Simulation summary

fcc Al symmetric tilt Σ5 (310)/[001] GB with Ga solute, one solute atom per 1.01 nm² | DFT (r2SCAN) (remark: not checked against measurements) | free surface segregation energy E_seg (bulk Al substitutional reference, most stable site on either fracture surface, exothermic negative) -0.57 eV